{"formula": "fourth transition state for breaking the Si-N bond of Si(NHSiH3)3-NH2 by NH3 in water, with Si(NHSiH3)3-NH2 as a cluster model of silicon nitride", "case": "3 further explicit waters, etchant at 1 mol/L, associative path; at this point: Si-N breaks", "xc": "B3LYP-D4/C-PCM", "silicon–nitrogen separation along the bond to the leaving group [Å]": 2.780, "absolute value of the imaginary frequency [cm⁻¹]": 75}
{"formula": "first intermediate in the aqueous cleavage of the Si-N bond of Si(NH2)(OH)2-NHSiH3 (a cluster model of silicon nitride) by HF with H3PO4", "case": "3 further explicit waters, etchant at 1 mol/L, its parts already together, associative path; at this point: adduct", "xc": "B3LYP-D4/C-PCM", "silicon–nitrogen separation along the bond to the leaving group [Å]": 1.719}
{"formula": "third saddle point in the aqueous-phase reaction of F⁻ with the Si-N bond of SiF3-N(CH3)SiH3 (SiCN cluster model)", "case": "3 further explicit waters, etchant at 1 mol/L, associative path; at this point: 2 H transfers", "xc": "B3LYP-D4/C-PCM", "silicon–nitrogen separation along the bond to the leaving group [Å]": 1.904, "absolute value of the imaginary frequency [cm⁻¹]": 1113}
{"formula": "third transition state in the aqueous cleavage of the Si-N bond of Si(NHSiH3)F2-NHSiH3 (a cluster model of silicon nitride) by two HF", "case": "3 further explicit waters, etchant at 1 mol/L, its parts already together, associative path; at this point: H transfer", "xc": "B3LYP-D4/C-PCM", "silicon–nitrogen separation along the bond to the leaving group [Å]": 1.834, "absolute value of the imaginary frequency [cm⁻¹]": 406}
{"formula": "the fourth intermediate in the aqueous cleavage of the Si-N bond of Si(NH2)2F-N(SiH3)2 (a cluster model of silicon nitride) by H3PO4 with H3O⁺", "case": "3 further explicit waters, etchant at 1 mol/L, its parts already together, associative path; at this point: adduct", "xc": "B3LYP-D4/C-PCM", "silicon–nitrogen separation along the bond to the leaving group [Å]": 1.816}
{"formula": "the second intermediate in the aqueous cleavage of the Si-N bond of SiF2-NH in the ring SiF2NH(SiH2NH) (a cluster model of silicon nitride) by HF2⁻", "case": "3 further explicit waters, etchant at 1 mol/L, associative path; at this point: adduct", "xc": "B3LYP-D4/C-PCM", "silicon–nitrogen separation along the bond to the leaving group [Å]": 1.720}
{"formula": "first intermediate of Si-N bond cleavage by HF in the silicon nitride cluster model SiF3-N(SiH3)2 in water", "case": "4 further explicit waters, etchant at 1 mol/L, associative path; at this point: adduct", "xc": "B3LYP-D4/C-PCM", "silicon–nitrogen separation along the bond to the leaving group [Å]": 1.730}
{"formula": "third transition state in the aqueous cleavage of the Si-N bond of Si(NH2)2-NH in the ring Si(NH2)2NH(SiH2NH)3 (a cluster model of silicon nitride) by water (helped by H3PO4)", "case": "3 further explicit waters, etchant at 1 mol/L, associative path; at this point: Si-O forms", "xc": "B3LYP-D4/C-PCM", "silicon–nitrogen separation along the bond to the leaving group [Å]": 1.757, "absolute value of the imaginary frequency [cm⁻¹]": 79, "Si-O distance (forming bond) [Å]": 2.643, "∠(incoming group···central atom–leaving group) [degrees]": 79}
{"formula": "INT2, aqueous Si–N bond cleavage of silicon nitride cluster Si(NH2)2(OH)–NHSiH3 by F⁻", "case": "1 further explicit water, etchant at 1 mol/L, associative path; at this point: adduct", "xc": "B3LYP-D4/C-PCM", "silicon–nitrogen separation along the bond to the leaving group [Å]": 2.119, "length of the new Si-F bond [Å]": 1.714, "entering group–reaction centre–leaving group bond angle [degrees]": 177}
{"formula": "the second transition state in the aqueous cleavage of the Si-N bond of Si(NH2)2-NH in the ring Si(NH2)2NH(SiH2NH)3 (a cluster model of silicon nitride) by H3PO4", "case": "3 further explicit waters, etchant at 1 mol/L, associative path; at this point: H transfer", "xc": "B3LYP-D4/C-PCM", "silicon–nitrogen separation along the bond to the leaving group [Å]": 1.812, "absolute value of the imaginary frequency [cm⁻¹]": 847}
{"formula": "fifth intermediate in the aqueous cleavage of the Si-N bond of Si(NH2)3-NHBH2 (a cluster model of SiBN) by water (helped by H3PO4)", "case": "3 further explicit waters, etchant at 1 mol/L, associative path; at this point: adduct", "xc": "B3LYP-D4/C-PCM", "silicon–nitrogen separation along the bond to the leaving group [Å]": 2.147}
{"formula": "transition state 1 of the aqueous SiF3-NHSiH3 + HF reaction (Si-N cleavage, silicon nitride cluster model)", "case": "6 further explicit waters, etchant at 1 mol/L, associative path; at this point: Si-F forms and H transfer", "xc": "B3LYP-D4/C-PCM", "silicon–nitrogen separation along the bond to the leaving group [Å]": 1.675, "absolute value of the imaginary frequency [cm⁻¹]": 32, "Si-F distance (forming bond) [Å]": 3.011, "∠(incoming group···central atom–leaving group) [degrees]": 67}
{"formula": "second intermediate for Si-N bond breaking in wet etching of silicon nitride by aqueous HF2⁻ (cluster model Si(NHSiH3)(OH)2-NHSiH3)", "case": "3 further explicit waters, etchant at 1 mol/L, associative path; at this point: adduct", "xc": "B3LYP-D4/C-PCM", "silicon–nitrogen separation along the bond to the leaving group [Å]": 1.740, "length of the new Si-F bond [Å]": 1.710, "entering group–reaction centre–leaving group bond angle [degrees]": 91}
{"formula": "second intermediate in the aqueous cleavage of the Si-N bond of SiF3-NHSiH3 (a cluster model of silicon nitride) by water", "case": "6 further explicit waters, in pure water, associative path; at this point: adduct", "xc": "B3LYP-D4/C-PCM", "silicon–nitrogen separation along the bond to the leaving group [Å]": 1.950, "length of the new Si-O bond [Å]": 1.638, "entering group–reaction centre–leaving group bond angle [degrees]": 89}
{"formula": "transition state of the second step of aqueous silicon–nitrogen bond cleavage by HF in the silicon nitride model compound SiF3–NHSi(NH2)3", "case": "3 further explicit waters, etchant at 1 mol/L, associative path; at this point: Si-O forms", "xc": "B3LYP-D4/C-PCM", "silicon–nitrogen separation along the bond to the leaving group [Å]": 1.751, "absolute value of the imaginary frequency [cm⁻¹]": 84, "Si-O distance (forming bond) [Å]": 2.702, "∠(incoming group···central atom–leaving group) [degrees]": 82}
{"formula": "transition state of the first step of aqueous silicon–nitrogen bond cleavage by H2PO4⁻ in the silicon nitride model compound Si(OH)3–NHSi(OH)3", "case": "3 further explicit waters, etchant at 1 mol/L, associative path; at this point: Si-O forms", "xc": "B3LYP-D4/C-PCM", "silicon–nitrogen separation along the bond to the leaving group [Å]": 1.848, "absolute value of the imaginary frequency [cm⁻¹]": 177, "Si-O distance (forming bond) [Å]": 2.308, "∠(incoming group···central atom–leaving group) [degrees]": 78}